With BLYP, we obtain for C15 LaRu2 a La spin magnetic moment ms of 0.00 μB and a Ru spin magnetic moment ms of 0.00 μB.